## Ni2SbTe2 in P63/mmc
r2SCAN+rVV10 results
remark: metallic, and in good metals electrons carry most of the heat
κe at room temperature (Wiedemann–Franz, r2SCAN): 24 W/(m·K)
Pugh's ratio B/G: 2.09
longitudinal acoustic velocity: 3.36 km s⁻¹
shear sound velocity: 1.82 km s⁻¹
average elastic wave velocity vm: 2.03 km s⁻¹
Debye temp.: 220 K
minimum phonon thermal conductivity: 0.51 W/(m·K)

## HfZrSnC in P-6m2
r²SCAN results
remark: metallic, and in good metals electrons carry most of the heat
κe (Wiedemann–Franz, 300 K): 39 W/(m·K)
Pugh's ratio B/G: 1.58
longitudinal acoustic velocity: 5.28 km s⁻¹
shear sound velocity: 3.10 km s⁻¹
average elastic wave velocity vm: 3.43 km s⁻¹
Debye temp.: 392 K
minimum phonon thermal conductivity: 0.94 W/(m·K)

## ZnAl in R-3m
r²SCAN results
remark: metallic, and in good metals electrons carry most of the heat
κe (Wiedemann–Franz, 300 K): 170 W/(m·K)
Pugh's ratio B/G: 3.11
longitudinal acoustic velocity: 5.06 km s⁻¹
shear sound velocity: 2.40 km s⁻¹
average elastic wave velocity vm: 2.70 km s⁻¹
Debye temp.: 324 K
minimum phonon thermal conductivity: 0.89 W/(m·K)

## Ti6PdSn in Pm-3
r²SCAN results
remark: metallic, and in good metals electrons carry most of the heat
κe (Wiedemann–Franz, 300 K): 6.5 W/(m·K)
Pugh's ratio B/G: 2.15
longitudinal acoustic velocity: 5.81 km s⁻¹
shear sound velocity: 3.11 km s⁻¹
average elastic wave velocity vm: 3.48 km s⁻¹
Debye temp.: 403 K
minimum phonon thermal conductivity: 1.0 W/(m·K)

## LaRhSiN in P4/nmm
r²SCAN results
remark: metallic, and in good metals electrons carry most of the heat
κe (Wiedemann–Franz, 300 K): 19 W/(m·K)
Pugh's ratio B/G: 2.02
longitudinal acoustic velocity: 6.07 km s⁻¹
shear sound velocity: 3.32 km s⁻¹
average elastic wave velocity vm: 3.70 km s⁻¹
Debye temp.: 433 K
minimum phonon thermal conductivity: 1.1 W/(m·K)

## VMo5 in Cmmm
r²SCAN results
remark: metallic, and in good metals electrons carry most of the heat
κe (Wiedemann–Franz, 300 K): 130 W/(m·K)
Pugh's ratio B/G: 2.23
longitudinal acoustic velocity: 6.58 km s⁻¹
shear sound velocity: 3.49 km s⁻¹
average elastic wave velocity vm: 3.90 km s⁻¹
Debye temp.: 468 K
minimum phonon thermal conductivity: 1.2 W/(m·K)

## C15 TaCr2
r²SCAN results
remark: metallic, and in good metals electrons carry most of the heat
κe (Wiedemann–Franz, 300 K): 19 W/(m·K)
Pugh's ratio B/G: 3.11
longitudinal acoustic velocity: 5.67 km s⁻¹
shear sound velocity: 2.69 km s⁻¹
average elastic wave velocity vm: 3.03 km s⁻¹
Debye temp.: 377 K
minimum phonon thermal conductivity: 1.1 W/(m·K)

## Nb4GeC2Sb in P-6m2
r²SCAN results
remark: metallic, and in good metals electrons carry most of the heat
κe (Wiedemann–Franz, 300 K): 20 W/(m·K)
Pugh's ratio B/G: 2.27
longitudinal acoustic velocity: 6.11 km s⁻¹
shear sound velocity: 3.22 km s⁻¹
average elastic wave velocity vm: 3.60 km s⁻¹
Debye temp.: 433 K
minimum phonon thermal conductivity: 1.1 W/(m·K)

## Ti7NbN8 in Fm-3m
r²SCAN results
remark: metallic, and in good metals electrons carry most of the heat
κe (Wiedemann–Franz, 300 K): 27 W/(m·K)
Pugh's ratio B/G: 1.53
longitudinal acoustic velocity: 9.84 km s⁻¹
shear sound velocity: 5.81 km s⁻¹
average elastic wave velocity vm: 6.44 km s⁻¹
Debye temp.: 900 K
minimum phonon thermal conductivity: 2.6 W/(m·K)

## BaPtSi in P213
r²SCAN results
remark: metallic, and in good metals electrons carry most of the heat
κe (Wiedemann–Franz, 300 K): 24 W/(m·K)
Pugh's ratio B/G: 2.58
longitudinal acoustic velocity: 3.90 km s⁻¹
shear sound velocity: 1.97 km s⁻¹
average elastic wave velocity vm: 2.21 km s⁻¹
Debye temp.: 226 K
minimum phonon thermal conductivity: 0.51 W/(m·K)

## CaIn7 in Fm-3m
r²SCAN results
remark: metallic, and in good metals electrons carry most of the heat
κe (Wiedemann–Franz, 300 K): 33 W/(m·K)
Pugh's ratio B/G: 3.26
longitudinal acoustic velocity: 2.97 km s⁻¹
shear sound velocity: 1.39 km s⁻¹
average elastic wave velocity vm: 1.56 km s⁻¹
Debye temp.: 157 K
minimum phonon thermal conductivity: 0.36 W/(m·K)

## Cu3Si in Cmmm
r²SCAN results
remark: metallic, and in good metals electrons carry most of the heat
κe (Wiedemann–Franz, 300 K): 110 W/(m·K)
Pugh's ratio B/G: 3.36
longitudinal acoustic velocity: 5.35 km s⁻¹
shear sound velocity: 2.47 km s⁻¹
average elastic wave velocity vm: 2.78 km s⁻¹
Debye temp.: 365 K
minimum phonon thermal conductivity: 1.1 W/(m·K)

## AgAu5Si in P4/mmm
r²SCAN results
remark: metallic, and in good metals electrons carry most of the heat
κe (Wiedemann–Franz, 300 K): 78 W/(m·K)
Pugh's ratio B/G: 4.79
longitudinal acoustic velocity: 3.39 km s⁻¹
shear sound velocity: 1.37 km s⁻¹
average elastic wave velocity vm: 1.55 km s⁻¹
Debye temp.: 177 K
minimum phonon thermal conductivity: 0.50 W/(m·K)

## SrMgAl4 in P6/mmm
r²SCAN results
remark: metallic, and in good metals electrons carry most of the heat
κe (Wiedemann–Franz, 300 K): 45 W/(m·K)
Pugh's ratio B/G: 1.89
longitudinal acoustic velocity: 5.51 km s⁻¹
shear sound velocity: 3.07 km s⁻¹
average elastic wave velocity vm: 3.42 km s⁻¹
Debye temp.: 361 K
minimum phonon thermal conductivity: 0.81 W/(m·K)

## CaSn3 in Pm-3m
r²SCAN results
remark: metallic, and in good metals electrons carry most of the heat
electronic thermal conductivity at room temperature from the Wiedemann–Franz law (PBEsol+SOC): 33 W/(m·K)
Pugh's ratio B/G: 1.82
longitudinal acoustic velocity: 3.73 km s⁻¹
shear sound velocity: 2.10 km s⁻¹
average elastic wave velocity vm: 2.34 km s⁻¹
Debye temp.: 233 K
minimum phonon thermal conductivity: 0.50 W/(m·K)

## W2IrPt in Pmmm
r²SCAN results
remark: metallic, and in good metals electrons carry most of the heat
κe (Wiedemann–Franz, 300 K): 37 W/(m·K)
Pugh's ratio B/G: 1.81
longitudinal acoustic velocity: 5.31 km s⁻¹
shear sound velocity: 2.99 km s⁻¹
average elastic wave velocity vm: 3.33 km s⁻¹
Debye temp.: 401 K
minimum phonon thermal conductivity: 1.0 W/(m·K)

## half-Heusler MgPtSb in F-43m
r²SCAN results
remark: metallic, and in good metals electrons carry most of the heat
κe (Wiedemann–Franz, 300 K): 63 W/(m·K)
Pugh's ratio B/G: 2.76
longitudinal acoustic velocity: 4.14 km s⁻¹
shear sound velocity: 2.05 km s⁻¹
average elastic wave velocity vm: 2.30 km s⁻¹
Debye temp.: 249 K
minimum phonon thermal conductivity: 0.61 W/(m·K)

## LaNiRh in Imma
r²SCAN results
remark: metallic, and in good metals electrons carry most of the heat
κe (Wiedemann–Franz, 300 K): 20 W/(m·K)
Pugh's ratio B/G: 3.96
longitudinal acoustic velocity: 4.24 km s⁻¹
shear sound velocity: 1.84 km s⁻¹
average elastic wave velocity vm: 2.08 km s⁻¹
Debye temp.: 239 K
minimum phonon thermal conductivity: 0.66 W/(m·K)

## MgZrRh4Zn2 in P4/mmm
r²SCAN results
remark: metallic, and in good metals electrons carry most of the heat
κe (Wiedemann–Franz, 300 K): 80 W/(m·K)
Pugh's ratio B/G: 2.30
longitudinal acoustic velocity: 5.41 km s⁻¹
shear sound velocity: 2.84 km s⁻¹
average elastic wave velocity vm: 3.17 km s⁻¹
Debye temp.: 386 K
minimum phonon thermal conductivity: 1.0 W/(m·K)

## IrPd3Zn4 in P4/mmm
r²SCAN results
remark: metallic, and in good metals electrons carry most of the heat
κe (Wiedemann–Franz, 300 K): 110 W/(m·K)
Pugh's ratio B/G: 3.51
longitudinal acoustic velocity: 4.56 km s⁻¹
shear sound velocity: 2.07 km s⁻¹
average elastic wave velocity vm: 2.34 km s⁻¹
Debye temp.: 290 K
minimum phonon thermal conductivity: 0.84 W/(m·K)

## Nb8In in I4/mmm
r²SCAN results
remark: metallic, and in good metals electrons carry most of the heat
κe (Wiedemann–Franz, 300 K): 14 W/(m·K)
Pugh's ratio B/G: 4.54
longitudinal acoustic velocity: 4.98 km s⁻¹
shear sound velocity: 2.05 km s⁻¹
average elastic wave velocity vm: 2.32 km s⁻¹
Debye temp.: 262 K
minimum phonon thermal conductivity: 0.72 W/(m·K)

## ZrNi6Si4 in P-6m2
r²SCAN results
remark: metallic, and in good metals electrons carry most of the heat
κe (Wiedemann–Franz, 300 K): 16 W/(m·K)
Pugh's ratio B/G: 2.40
longitudinal acoustic velocity: 6.75 km s⁻¹
shear sound velocity: 3.49 km s⁻¹
average elastic wave velocity vm: 3.91 km s⁻¹
Debye temp.: 508 K
minimum phonon thermal conductivity: 1.5 W/(m·K)

## Cu2ZrAl in P63/mmc
r²SCAN results
remark: metallic, and in good metals electrons carry most of the heat
κe (Wiedemann–Franz, 300 K): 29 W/(m·K)
Pugh's ratio B/G: 1.83
longitudinal acoustic velocity: 6.00 km s⁻¹
shear sound velocity: 3.38 km s⁻¹
average elastic wave velocity vm: 3.76 km s⁻¹
Debye temp.: 451 K
minimum phonon thermal conductivity: 1.2 W/(m·K)

## Hf3TiPd2 in P4mm
r²SCAN results
remark: metallic, and in good metals electrons carry most of the heat
κe (Wiedemann–Franz, 300 K): 34 W/(m·K)
Pugh's ratio B/G: 2.52
longitudinal acoustic velocity: 4.31 km s⁻¹
shear sound velocity: 2.20 km s⁻¹
average elastic wave velocity vm: 2.46 km s⁻¹
Debye temp.: 277 K
minimum phonon thermal conductivity: 0.69 W/(m·K)

## MgNi3Si2 in P63/mmc
r²SCAN results
remark: metallic, and in good metals electrons carry most of the heat
κe (Wiedemann–Franz, 300 K): 68 W/(m·K)
Pugh's ratio B/G: 1.86
longitudinal acoustic velocity: 6.36 km s⁻¹
shear sound velocity: 3.56 km s⁻¹
average elastic wave velocity vm: 3.96 km s⁻¹
Debye temp.: 512 K
minimum phonon thermal conductivity: 1.4 W/(m·K)

## Y3AlN in Pm-3m
r²SCAN results
remark: metallic, and in good metals electrons carry most of the heat
κe (Wiedemann–Franz, 300 K): 29 W/(m·K)
Pugh's ratio B/G: 1.30
longitudinal acoustic velocity: 6.34 km s⁻¹
shear sound velocity: 3.91 km s⁻¹
average elastic wave velocity vm: 4.31 km s⁻¹
Debye temp.: 460 K
minimum phonon thermal conductivity: 1.0 W/(m·K)

## ScPd2Pt in P4/mmm
r²SCAN results
remark: metallic, and in good metals electrons carry most of the heat
κe (Wiedemann–Franz, 300 K): 63 W/(m·K)
Pugh's ratio B/G: 2.37
longitudinal acoustic velocity: 4.82 km s⁻¹
shear sound velocity: 2.50 km s⁻¹
average elastic wave velocity vm: 2.80 km s⁻¹
Debye temp.: 333 K
minimum phonon thermal conductivity: 0.87 W/(m·K)

## Sc3Pd2Zn in P4/mmm
r²SCAN results
remark: metallic, and in good metals electrons carry most of the heat
κe (Wiedemann–Franz, 300 K): 40 W/(m·K)
Pugh's ratio B/G: 2.39
longitudinal acoustic velocity: 5.09 km s⁻¹
shear sound velocity: 2.64 km s⁻¹
average elastic wave velocity vm: 2.96 km s⁻¹
Debye temp.: 336 K
minimum phonon thermal conductivity: 0.84 W/(m·K)

## Ta2W3Mo2 in R-3m
r²SCAN results
remark: metallic, and in good metals electrons carry most of the heat
κe (Wiedemann–Franz, 300 K): 130 W/(m·K)
Pugh's ratio B/G: 2.29
longitudinal acoustic velocity: 5.19 km s⁻¹
shear sound velocity: 2.73 km s⁻¹
average elastic wave velocity vm: 3.05 km s⁻¹
Debye temp.: 358 K
minimum phonon thermal conductivity: 0.92 W/(m·K)

## Sc3Rh4In in R-3m
r²SCAN results
remark: metallic, and in good metals electrons carry most of the heat
κe (Wiedemann–Franz, 300 K): 40 W/(m·K)
Pugh's ratio B/G: 2.26
longitudinal acoustic velocity: 5.47 km s⁻¹
shear sound velocity: 2.88 km s⁻¹
average elastic wave velocity vm: 3.22 km s⁻¹
Debye temp.: 377 K
minimum phonon thermal conductivity: 0.97 W/(m·K)

## PrCo4B in P6/mmm
r²SCAN results
remark: metallic, and in good metals electrons carry most of the heat
electronic thermal conductivity at room temperature from the Wiedemann–Franz law (PBEsol): 20 W/(m·K)
Pugh's ratio B/G: 2.18
longitudinal acoustic velocity: 5.44 km s⁻¹
shear sound velocity: 2.90 km s⁻¹
average elastic wave velocity vm: 3.24 km s⁻¹
Debye temp.: 411 K
minimum phonon thermal conductivity: 1.1 W/(m·K)

## HfVAl6 in P4/mmm
r²SCAN results
remark: metallic, and in good metals electrons carry most of the heat
κe (Wiedemann–Franz, 300 K): 38 W/(m·K)
Pugh's ratio B/G: 1.17
longitudinal acoustic velocity: 7.10 km s⁻¹
shear sound velocity: 4.49 km s⁻¹
average elastic wave velocity vm: 4.94 km s⁻¹
Debye temp.: 587 K
minimum phonon thermal conductivity: 1.4 W/(m·K)